Calculations on wolframite-type scandium tantalate with DFT (r2SCAN) yield a calculated VBM–CBM gap of 4.67 eV.
Calculations on HgF (mercury(I) fluoride) (space group I4/mmm) with r2SCAN+D4 yield a calculated VBM–CBM gap of 1.74 eV.
With hybrid DFT (HSE06), we obtain for F1 Sb1 Th1 (space group P4/nmm) a calculated VBM–CBM gap of 0.00 eV.
Calculations on Br6 Mg2 Zr1 (space group P3m1) with DD-r2SCANH with spin-orbit coupling yield a calculated VBM–CBM gap of 1.97 eV.
Calculations on LiSrCl3 (space group P63/m) with hybrid DFT (HSE06) yield a calculated VBM–CBM gap of 6.99 eV.
Calculations on Ti3C2N (space group P-3m1) with DFT (r2SCAN) yield a calculated VBM–CBM gap of 0.00 eV.
With r2SCAN+U, we obtain for CaFeO$_{3}$ (calcium ferrate(IV)) (space group R3) a calculated VBM–CBM gap of 0.66 eV.
Calculations on As1 H1 K2 (space group Cmcm) with hybrid DFT (HSE06) yield a calculated VBM–CBM gap of 1.89 eV.
With DFT (r2SCAN), we obtain for Cr1 Te4 Ti2 (space group C2/m) a calculated VBM–CBM gap of 0.00 eV.
Calculations on Al2 Pd1 Yb1 (space group Cmcm) with DFT (r2SCAN) yield a calculated VBM–CBM gap of 0.00 eV.
With DFT (r2SCAN), we obtain for Cu1 Eu2 Pd5 (space group P4/mmm) a calculated VBM–CBM gap of 0.00 eV.
Calculations on Br4 Cu1 Tl1 (space group P4/m) with DFT (r2SCAN) yield a calculated VBM–CBM gap of 0.00 eV.